According to HSE06, the complex formed by a zinc-for-indium substitution and an indium-site vacancy in bixbyite In2O3 (charge -1, spin 1/2, on the In site with 6 O at a mean 2.18 Å and the In site with 6 O at a mean 2.19 Å, about C1 symmetry, nucleus: In with 6 O at 2.14 to 2.35 Å, 3.21 Å from the atom with the most spin) (remark: the isotropic part lacks core polarization) has an indium-115 isotropic HFC constant of -36.8 MHz and a b(¹¹⁵In) (A∥ = a + 2b) of -0.65 MHz. According to ωB97M-V/SMD//B3LYP-D4, the rupture of the Si–N bond of Si(NH2)3-N(SiH3)2 (a model cluster for silicon nitride) by a water molecule with the aid of ethane-1,2-diamine in aqueous solution (1 M etchant, 3 more waters treated explicitly, associative channel) (remark: this method missed its lab check; probably overstates the barrier, as another protonated group would leave first; ωB97M-V's Si-N barriers are far below those from measured etch rates) has an electronic part (gas phase) of the Gibbs activation barrier at 25 °C of 163.8 kJ/mol, a continuum solvation term of the activation Gibbs energy ΔG‡ at 25 °C of -70.0 kJ/mol, a zero-point energy contribution to the Gibbs free energy of activation at 25 °C of -9.5 kJ/mol, a thermal enthalpy component of the free energy barrier at 25 °C of -4.2 kJ/mol and a ΔG‡ − ΔH‡ at 25 °C (entropic term, −TΔS‡) of 8.6 kJ/mol. At the harmonic transition-state theory on r²SCAN+rVV10//rev-vdW-DF2 level, the dissociation of adsorbed CH3NCH into adsorbed CH3N and CH on the Si-terminated C54 TiSi2(111) surface (remark: the same calculation in rev-vdW-DF2 missed its lab check on barriers; the surface itself rearranges) shows a log10 of the forward rate coefficient in s⁻¹ at 200 °C of 4.6, a log10 of the forward rate coefficient in s⁻¹ at 300 °C of 6.2, a log10 of the forward rate coefficient in s⁻¹ at 400 °C of 7.4 and a log10 of the backward rate constant in site⁻¹ s⁻¹ at 300 °C and unit coverages of 1.6. At the PW6B95-D3(BJ)//ωB97X-D3(BJ) level, the reactant complex of the gas-phase reaction Ru(chd)(CO)2 + cyclo[NHSiH2NHSiH2] → RuH(cyclo[NSiH2NHSiH2])(chd)(CO)2 (singlet; second reactant: a molecular model of a silazane ring of two Si; surface modeled: silicon nitride; chd: 1,3-cyclohexadiene) (remark: not checked against measurements; a structure keeps a stray imaginary mode) shows an enthalpy minus the summed enthalpies of the isolated reactants, all at 298 K of -116.5 kJ/mol. According to r²SCAN+rVV10, a Ga atom (in a molecule with no bond to the surface; bonded to 3 C) of intact adsorbed GaMe3 on amorphous SiO2 with a surface OH density of 4.1 nm⁻² (adsorbate coverage of 0.69 per nm²) (remark: one small patch, and a learned potential made the glass; the surface is metastable, as it has a lower form) has a shortest Ga–C bond length of 1.96 Å, a longest Ga–C bond length of 1.98 Å and a height above the topmost non-hydrogen atom of the adsorbate-free surface of 1.0 Å. According to PBEsol + Landauer transport, the θ-CuAl2(110) homojunction with Al/Al2 terminations and an interfacial N coverage of 11.5 atoms nm⁻² (bottom layer named first, in-plane close-packed directions parallel) (remark: the same calculation in r2SCAN missed its lab check on sharp joins of pure metals; an idealized interface) has a specific resistance (resistance × area) of 5.08 fΩ m², an average electron reflection coefficient of 82.4 % and an area-normalized Landauer conductance of 0.1624 ×10¹⁵ S/m². According to HSE06 ΔSCF on r²SCAN geometries, the metal atom (of those within 4 Å) whose 1s level changes most at interstitial H (charge +1) in amorphous gallium zinc oxide with an atomic Ga:Zn ratio of 1:5 (remark: not checked against measurements; a learned potential made the glass; without the cell's charged background, about 0.2 eV higher per unit of positive charge; some sites include a lasting rearrangement of the glass) has a Zn 2p BE shift vs. the defect-free film's Zn mean (average of 6 Zn sites) of 0.18 eV, a Zn 2p XPS binding-energy shift from the element's average in the defect-free film (lowest of 6 sites occupied by Zn) of -0.18 eV and a Zn 2p core-level binding energy shift relative to the Zn average in the defect-free film (maximum over 6 sites where the atom is Zn) of 0.68 eV. At the transition-state theory on ωB97M-V//r²SCAN+rVV10 level, the reaction [C3H7O]* + Mo(CO)6 → [C3H7O]Mo(CO)5* + CO at a full inhibitor layer of isopropanol (bound by iPrOH + OH* → C3H7O* + H2O; 3.6 per nm²) on OH-terminated amorphous Al2O3 (7.2 OH nm⁻²) (supercell area 1.11 nm², p_gas = 10 Pa) (remark: not checked against measurements; one patch of a glass that a learned potential made; the slab has a lower form; with estimated vibrations) shows a base-10 logarithm of the per-site net rate in s⁻¹ at 150 °C, assuming no competing reactions of -13.4, a base-10 logarithm of the per-site net rate in s⁻¹ at 250 °C, assuming no competing reactions of -10.9 and a base-10 logarithm of the per-site net rate in s⁻¹ at 350 °C, assuming no competing reactions of -9.2.